Formula	System	Functional	Remark	Decadic logarithm of the uptake rate ratio r(W(110))/r(Si₃N₄) at 150 °C
uncovered W(110) vs. NH₂/NH-terminated amorphous Si₃N₄ (4.3 and 4.3 per nm² respectively)	initial uptake of Mo(CO)6 after the inhibitor benzotriazole (100 Pa; a full layer wherever it stays), precursor supplied at 10 Pa	transition-state theory on rev-vdW-DF2//r²SCAN+rVV10 (no better than guessing on published processes)	this method missed its lab check on sticking probabilities; first steps on ideal surfaces, not a film's selectivity; one patch of a glass that a learned potential made; the slab has a lower form; this approach missed its lab check on selectivity; uptake on W(110) is rough	20.6